compound  symmetry  system  method  remark  relative enthalpy ΔH vs. the R3̄c polymorph [meV per atom]
carbon diselenide  Pa3̄, cubic  under 1 GPa pressure  PBEsol+D3(BJ)  doubtful: it includes the strain energy of another functional's geometry  3.640